Calculated properties

Task: estimate the optB88-vdW//rev-vdW-DF2 result for the Al-terminated γ-TiAl(110) surface with adsorbed Al(N(CH3)2)F2 (remark: the same calculation in rev-vdW-DF2 missed its lab check on binding energies).
Answer: ΔG_ads (harmonic approximation, 200 °C, 10 Pa) -1.14 eV, ΔG_ads (harmonic approximation, 300 °C, 10 Pa) -0.85 eV and ΔG_ads (harmonic approximation, 400 °C, 10 Pa) -0.57 eV

Q: What does optB88-vdW//rev-vdW-DF2 give for AlH2(CH3O)* on Al-terminated Al3Ta(110) (remark: the same calculation in rev-vdW-DF2 missed its lab check on binding energies)?
A: The ΔG_ads (harmonic approximation, 200 °C, 10 Pa) is -1.11 eV, the ΔG_ads (harmonic approximation, 300 °C, 10 Pa) is -0.83 eV and the ΔG_ads (harmonic approximation, 400 °C, 10 Pa) is -0.56 eV.

Task: estimate the optB88-vdW//rev-vdW-DF2 result for HCN* on Al-terminated θ-CuAl2(001) (remark: the same calculation in rev-vdW-DF2 missed its lab check on binding energies; the surface itself rearranges).
Answer: ΔG_ads (harmonic approximation, 200 °C, 10 Pa) -0.60 eV, ΔG_ads (harmonic approximation, 300 °C, 10 Pa) -0.33 eV and ΔG_ads (harmonic approximation, 400 °C, 10 Pa) -0.08 eV

Task: estimate the rev-vdW-DF2 result for NH3 adsorbed on Si-terminated HfSi(210) (axes b < c < a) (remark: this method missed its lab check on binding energies).
Answer: ΔG_ads (harmonic approximation, 200 °C, 10 Pa) -0.19 eV, ΔG_ads (harmonic approximation, 300 °C, 10 Pa) 0.02 eV and ΔG_ads (harmonic approximation, 400 °C, 10 Pa) 0.23 eV

Q: What does rev-vdW-DF2 give for Mo(N(CH3)2)4 adsorbed on Mo(321) (remark: this method missed its lab check on binding energies; some starts fell apart, so it may be short-lived)?
A: The ΔG_ads (harmonic approximation, 200 °C, 10 Pa) is -2.57 eV, the ΔG_ads (harmonic approximation, 300 °C, 10 Pa) is -2.21 eV and the ΔG_ads (harmonic approximation, 400 °C, 10 Pa) is -1.84 eV.

Q: What does RPBE//rev-vdW-DF2 give for TaF5 adsorbed on N-terminated ε-TaN(10-11) (remark: the same calculation in rev-vdW-DF2 missed its lab check on binding energies; some starts fell apart, so it may be short-lived)?
A: The ΔG_ads (harmonic approximation, 200 °C, 10 Pa) is -0.61 eV, the ΔG_ads (harmonic approximation, 300 °C, 10 Pa) is -0.32 eV and the ΔG_ads (harmonic approximation, 400 °C, 10 Pa) is -0.04 eV.

Q: What does optB88-vdW//rev-vdW-DF2 give for CH3CH2CH3 adsorbed on Al/Co-terminated CoAl(110) (remark: the same calculation in rev-vdW-DF2 missed its lab check on binding energies)?
A: The ΔG_ads (harmonic approximation, 200 °C, 10 Pa) is 0.67 eV, the ΔG_ads (harmonic approximation, 300 °C, 10 Pa) is 0.89 eV and the ΔG_ads (harmonic approximation, 400 °C, 10 Pa) is 1.11 eV.

Q: What does rev-vdW-DF2 give for SiH2Cl2* on Si-terminated NbSi2(10-12) (remark: this method missed its lab check on binding energies; some starts fell apart, so it may be short-lived)?
A: The ΔG_ads (harmonic approximation, 200 °C, 10 Pa) is 0.30 eV, the ΔG_ads (harmonic approximation, 300 °C, 10 Pa) is 0.55 eV and the ΔG_ads (harmonic approximation, 400 °C, 10 Pa) is 0.81 eV.

Q: What does r²SCAN+rVV10//rev-vdW-DF2 give for adsorbed RhF4 on Al/Rh-terminated RhAl(110) (remark: the same calculation in rev-vdW-DF2 missed its lab check on binding energies)?
A: The ΔG_ads (harmonic approximation, 200 °C, 10 Pa) is -5.39 eV, the ΔG_ads (harmonic approximation, 300 °C, 10 Pa) is -5.10 eV and the ΔG_ads (harmonic approximation, 400 °C, 10 Pa) is -4.81 eV.

Task: estimate the rev-vdW-DF2 result for Ir(CH2CHCHCH2)Cp adsorbed on Ir(111) (remark: this method missed its lab check on binding energies).
Answer: ΔG_ads (harmonic approximation, 200 °C, 10 Pa) 0.35 eV, ΔG_ads (harmonic approximation, 300 °C, 10 Pa) 0.64 eV and ΔG_ads (harmonic approximation, 400 °C, 10 Pa) 0.92 eV

Q: What does r²SCAN+rVV10//rev-vdW-DF2 give for adsorbed SiI2 on Ni–Si-terminated NiSi(010) (lattice constants ordered b < a < c) (remark: the same calculation in rev-vdW-DF2 missed its lab check on binding energies)?
A: The ΔG_ads (harmonic approximation, 200 °C, 10 Pa) is -2.22 eV, the ΔG_ads (harmonic approximation, 300 °C, 10 Pa) is -1.95 eV and the ΔG_ads (harmonic approximation, 400 °C, 10 Pa) is -1.68 eV.

Task: estimate the rev-vdW-DF2 result for Ru(C6H6)(chd) adsorbed on Ru(0001) (chd: 1,3-cyclohexadiene) (remark: this method missed its lab check on binding energies).
Answer: ΔG_ads (harmonic approximation, 200 °C, 10 Pa) -0.45 eV, ΔG_ads (harmonic approximation, 300 °C, 10 Pa) -0.17 eV and ΔG_ads (harmonic approximation, 400 °C, 10 Pa) 0.10 eV

Task: estimate the r²SCAN+rVV10//rev-vdW-DF2 result for cyclo-CH(SiH3)CHCHCHCH_ads at the Co/Si-terminated CoSi2(110) surface (remark: the same calculation in rev-vdW-DF2 missed its lab check on binding energies).
Answer: ΔG_ads (harmonic approximation, 200 °C, 10 Pa) -0.27 eV, ΔG_ads (harmonic approximation, 300 °C, 10 Pa) 0.03 eV and ΔG_ads (harmonic approximation, 400 °C, 10 Pa) 0.32 eV

Q: What does optB88-vdW//rev-vdW-DF2 give for MoOBr4* on the Mo/N-terminated β-Mo2N(001) surface (remark: the same calculation in rev-vdW-DF2 missed its lab check on binding energies)?
A: The ΔG_ads (harmonic approximation, 200 °C, 10 Pa) is -5.02 eV, the ΔG_ads (harmonic approximation, 300 °C, 10 Pa) is -4.73 eV and the ΔG_ads (harmonic approximation, 400 °C, 10 Pa) is -4.45 eV.

Task: estimate the rev-vdW-DF2 result for CH3CH2CH2CH3* on tetragonal MoSi2(110) (Mo/Si termination) (remark: this method missed its lab check on binding energies).
Answer: ΔG_ads (harmonic approximation, 200 °C, 10 Pa) 0.61 eV, ΔG_ads (harmonic approximation, 300 °C, 10 Pa) 0.85 eV and ΔG_ads (harmonic approximation, 400 °C, 10 Pa) 1.09 eV

Task: estimate the optB88-vdW//rev-vdW-DF2 result for SiH3CH3 bound to the Si-terminated (210) face of TiSi (unit cell with b < c < a) (remark: the same calculation in rev-vdW-DF2 missed its lab check on binding energies).
Answer: ΔG_ads (harmonic approximation, 200 °C, 10 Pa) 0.14 eV, ΔG_ads (harmonic approximation, 300 °C, 10 Pa) 0.39 eV and ΔG_ads (harmonic approximation, 400 °C, 10 Pa) 0.64 eV

Task: estimate the r²SCAN+rVV10//rev-vdW-DF2 result for CH3OH adsorbed on Al/Sc-terminated Al3Sc(111) (remark: the same calculation in rev-vdW-DF2 missed its lab check on binding energies).
Answer: ΔG_ads (harmonic approximation, 200 °C, 10 Pa) 0.16 eV, ΔG_ads (harmonic approximation, 300 °C, 10 Pa) 0.39 eV and ΔG_ads (harmonic approximation, 400 °C, 10 Pa) 0.61 eV

Q: What does r²SCAN+rVV10//rev-vdW-DF2 give for adsorbed SiCl2 on Co/Si-terminated CoSi(100) (remark: the same calculation in rev-vdW-DF2 missed its lab check on binding energies; the slab's lower magnetic state isn't used)?
A: The ΔG_ads (harmonic approximation, 200 °C, 10 Pa) is -1.57 eV, the ΔG_ads (harmonic approximation, 300 °C, 10 Pa) is -1.31 eV and the ΔG_ads (harmonic approximation, 400 °C, 10 Pa) is -1.05 eV.

Task: estimate the rev-vdW-DF2 result for H2O adsorbed on C54-TiSi2(111) with Si termination (remark: this method missed its lab check on binding energies).
Answer: ΔG_ads (harmonic approximation, 200 °C, 10 Pa) 0.76 eV, ΔG_ads (harmonic approximation, 300 °C, 10 Pa) 0.98 eV and ΔG_ads (harmonic approximation, 400 °C, 10 Pa) 1.19 eV

Task: estimate the rev-vdW-DF2 result for adsorbed SiH3Cl on the Ni-terminated (100) surface of δ-Ni2Si (axis convention b < a < c) (remark: this method missed its lab check on binding energies).
Answer: ΔG_ads (harmonic approximation, 200 °C, 10 Pa) -0.61 eV, ΔG_ads (harmonic approximation, 300 °C, 10 Pa) -0.35 eV and ΔG_ads (harmonic approximation, 400 °C, 10 Pa) -0.10 eV

Task: estimate the r²SCAN+rVV10//rev-vdW-DF2 result for SiBr4 adsorbed on Si-terminated tetragonal WSi2(112) (remark: the same calculation in rev-vdW-DF2 missed its lab check on binding energies).
Answer: ΔG_ads (harmonic approximation, 200 °C, 10 Pa) 0.73 eV, ΔG_ads (harmonic approximation, 300 °C, 10 Pa) 0.98 eV and ΔG_ads (harmonic approximation, 400 °C, 10 Pa) 1.23 eV

Q: What does r²SCAN+rVV10//rev-vdW-DF2 give for Al(C2H5)2(EtCp) adsorbed on Al/Ir-terminated IrAl(110) (remark: the same calculation in rev-vdW-DF2 missed its lab check on binding energies)?
A: The ΔG_ads (harmonic approximation, 200 °C, 10 Pa) is -2.25 eV, the ΔG_ads (harmonic approximation, 300 °C, 10 Pa) is -1.89 eV and the ΔG_ads (harmonic approximation, 400 °C, 10 Pa) is -1.54 eV.

Task: estimate the rev-vdW-DF2 result for CH3CCH adsorbed on Si-terminated MnP-type RhSi(011) (axes b < a < c) (remark: this method missed its lab check on binding energies).
Answer: ΔG_ads (harmonic approximation, 200 °C, 10 Pa) -0.72 eV, ΔG_ads (harmonic approximation, 300 °C, 10 Pa) -0.45 eV and ΔG_ads (harmonic approximation, 400 °C, 10 Pa) -0.17 eV

Task: estimate the r²SCAN+rVV10//rev-vdW-DF2 result for SiI3OCH3 adsorbed on Si-terminated TaSi2(10-12) (remark: the same calculation in rev-vdW-DF2 missed its lab check on binding energies).
Answer: ΔG_ads (harmonic approximation, 200 °C, 10 Pa) 0.72 eV, ΔG_ads (harmonic approximation, 300 °C, 10 Pa) 1.01 eV and ΔG_ads (harmonic approximation, 400 °C, 10 Pa) 1.29 eV